Calculated properties

According to PBEsol, tetragonal Ti$_{3}$Mo$_{2}$Ni (space group P4/mmm, No. 123) has a density of states N(E) averaged over approximately E$_{F}$ ± 0.4 eV of 1.066 states/eV per atom, an arithmetic mean of the Voigt and Reuss shear moduli of 37.43 GPa, a Young's modulus (Voigt–Reuss–Hill average) of 105.0 GPa, an elastic stiffness coefficient c$_{11}$ of 247.4 GPa, an elastic stiffness coefficient c$_{12}$ of 162.9 GPa and an elastic stiffness coefficient c$_{13}$ of 128.7 GPa.
At the HSE12s level, tetragonal TaIr$_{2}$Cu (space group P4/mmm, No. 123) shows a density of states N(E) averaged over approximately E$_{F}$ ± 0.4 eV of 0.165 states/eV per atom.